Calculated properties

Sr6Se5S (space group C2/m, #12) | r2SCAN+rVV10 | root-mean-square displacement of Sr along one axis at 0 K 0.043 Å | root-mean-square displacement of Se along one axis at 0 K 0.044 Å | root-mean-square displacement of S along one axis at 0 K 0.055 Å
PtSnSe (space group P213, #198) | r2SCAN | root-mean-square displacement of Pt along one axis at 0 K 0.029 Å | root-mean-square displacement of Sn along one axis at 0 K 0.034 Å | root-mean-square displacement of Se along one axis at 0 K 0.037 Å
Rb2PdI2Br4 (space group I4/mmm, #139) | r2SCAN+rVV10 | root-mean-square displacement of Rb along one axis at 0 K 0.066 Å | root-mean-square displacement of Pd along one axis at 0 K 0.042 Å | root-mean-square displacement of I along one axis at 0 K 0.050 Å | root-mean-square displacement of Br along one axis at 0 K 0.056 Å
double perovskite Sr2CoNbO6 (space group Fm-3m, #225) | r2SCAN+U | root-mean-square displacement of Sr along one axis at 0 K 0.040 Å | root-mean-square displacement of Co along one axis at 0 K 0.032 Å | root-mean-square displacement of Nb along one axis at 0 K 0.030 Å | root-mean-square displacement of O along one axis at 0 K 0.057 Å
strontium copper borate (space group I-42m, #121) | r2SCAN | root-mean-square displacement of Sr along one axis at 0 K 0.042 Å | root-mean-square displacement of Cu along one axis at 0 K 0.045 Å | root-mean-square displacement of B along one axis at 0 K 0.055 Å | root-mean-square displacement of O along one axis at 0 K 0.063 Å
LaTiGe3 (space group P63/mmc, #194) | r2SCAN | root-mean-square displacement of La along one axis at 0 K 0.036 Å | root-mean-square displacement of Ti along one axis at 0 K 0.041 Å | root-mean-square displacement of Ge along one axis at 0 K 0.040 Å
Zn2AuGaTe4 (space group I-42m, #121) | r2SCAN+rVV10 | root-mean-square displacement of Zn along one axis at 0 K 0.051 Å | root-mean-square displacement of Au along one axis at 0 K 0.046 Å | root-mean-square displacement of Ga along one axis at 0 K 0.046 Å | root-mean-square displacement of Te along one axis at 0 K 0.040 Å
Li3AlMo2O6(AsO4)2 (space group P-1) | r2SCAN | root-mean-square displacement of Li along one axis at 0 K 0.104 Å | root-mean-square displacement of Al along one axis at 0 K 0.044 Å | root-mean-square displacement of Mo along one axis at 0 K 0.033 Å | root-mean-square displacement of As along one axis at 0 K 0.034 Å | root-mean-square displacement of O along one axis at 0 K 0.057 Å
FeNbTe3 (space group P21/m, #11) | r2SCAN+rVV10 | root-mean-square displacement of Fe along one axis at 0 K 0.045 Å | root-mean-square displacement of Nb along one axis at 0 K 0.038 Å | root-mean-square displacement of Te along one axis at 0 K 0.038 Å
KNaNdTaO5 (space group P4/nmm, #129) | r2SCAN | root-mean-square displacement of K along one axis at 0 K 0.069 Å | root-mean-square displacement of Na along one axis at 0 K 0.058 Å | root-mean-square displacement of Nd along one axis at 0 K 0.033 Å | root-mean-square displacement of Ta along one axis at 0 K 0.029 Å | root-mean-square displacement of O along one axis at 0 K 0.059 Å
Pd2In (space group Pnma, #62) | r2SCAN | root-mean-square displacement of Pd along one axis at 0 K 0.039 Å | root-mean-square displacement of In along one axis at 0 K 0.037 Å
Rb2KNi2F7 (space group I4/mmm, #139) | r2SCAN+U | root-mean-square displacement of Rb along one axis at 0 K 0.047 Å | root-mean-square displacement of K along one axis at 0 K 0.059 Å | root-mean-square displacement of Ni along one axis at 0 K 0.040 Å | root-mean-square displacement of F along one axis at 0 K 0.065 Å